DFT-r2SCAN gives the (112̄0) surface plane of rhombohedral AlC₂Nb in No. 166 (slab thickness = 6.2 Å) an ionisation energy of 4.27 eV.

SOGGA predicts that the (112̄0) surface plane of rhombohedral ordered PbSe₀.₅Te₀.₅ in No. 160 (slab thickness = 6.5 Å) has an ionisation energy of 4.43 eV.